First-principles data

## WMoSi2 [P4mm, tetragonal], manganese on the molybdenum site, 1/8 substitution
r²SCAN+rVV10 results
substitution energy: 0.9 eV

## monoclinic Nb6C5, cadmium on the niobium site (site 2 of 2), 1/18 substitution
r²SCAN+SOC results
remark: doubtful: it includes the strain energy of another functional's geometry
substitution energy: 4.4 eV

## Nb3Ru5B2 [P4/mbm, tetragonal], chlorine on the boron site, 1/8 substitution
DFT-r2SCAN results
substitution energy: 5.5 eV

## 1T'-TaTe2 [C2/m, monoclinic], antimony on the tellurium site (site 3 of 3), 1/18 substitution
vdW-DF-cx results
remark: doubtful: it includes the strain energy of another functional's geometry
substitution energy: 0.8 eV